* Ni3Si in Pm-3m, No. 221, V impurity, rich limits set by the pure elements or spontaneous vacancies, ignoring other compounds: RPBE on r²SCAN geometries (remark: not checked against measurements) equilibrium activation energy for diffusion by the interstitial mechanism, relative to its most stable site (Ni-rich limit) 5.02 eV, equilibrium activation energy for diffusion by the interstitial mechanism, relative to its most stable site (Si-rich limit) 4.27 eV
* ZrC in Fm-3m, No. 225, Zn impurity, rich limits set by the pure elements or spontaneous vacancies, ignoring other compounds: PBEsol on r²SCAN geometries (remark: not checked against measurements) equilibrium activation energy for diffusion by the interstitial mechanism, relative to its most stable site (Zr-rich limit) 5.24 eV, equilibrium activation energy for diffusion by the interstitial mechanism, relative to its most stable site (C-rich limit) 4.27 eV